Simulation summary

formula & theory & remark & result \\
\hline
tetragonal BaMoO$_4$(101) on tetragonal SnO$_2$(101) & r²SCAN+rVV10 with HSE06 band edges & - & valence band offset (BaMoO$_4$ relative to SnO$_2$) -0.483 eV; conduction band offset (BaMoO$_4$ relative to SnO$_2$) 2.19 eV \\
hexagonal MgB$_2$(10$\bar{1}$0)/trigonal SnSe$_2$(0001) interface & r²SCAN+rVV10 & this method failed a lab check: work of separation & W$_{sep}$ 1.86 J/m^2 \\
cubic InAs(110) on chalcopyrite ZnSnSb$_2$(110) & r²SCAN+rVV10 with HSE06 band edges & - & valence band offset (InAs relative to ZnSnSb$_2$) -0.586 eV; conduction band offset (InAs relative to ZnSnSb$_2$) -0.657 eV \\
Fm-3m Xe(111) on C2/c BiVO4(010) & r²SCAN+rVV10 & - & W$_{sep}$ 0.202 J/m^2; shortest distance across the interface 3.48 Å; interfacial dipole -0.278 eV \\